First-principles data

Compound; Symmetry; System; Theory; Result
NiIr2Se4; C2/m, No. 12; -0.8% [001] uniaxial strain; r²SCAN; "length of lattice vector a 12.38 Å; b-axis length 3.744 Å; c 6.389 Å; density 9.875 g/cm^3; mean nearest-neighbour distance 2.485 Å; shortest Ir nearest-neighbour distance 2.464 Å"
ZrSnSSe3; Cm; +0.8% biaxial strain in the (100) plane; r²SCAN+D3(BJ); "length of lattice vector a 13.87 Å; b-axis length 3.792 Å; c 6.647 Å; density 5.153 g/cm^3; mean nearest-neighbour distance 2.624 Å; shortest Sn nearest-neighbour distance 2.627 Å"